Computed values

A (11-20) thin film of LiCrSe<sub>2</sub> (approx. thickness: 7 Å, orientation: {110} (parent cubic basis)) was studied in DFT (r2SCAN), where its ionization energy equals 4.96 eV.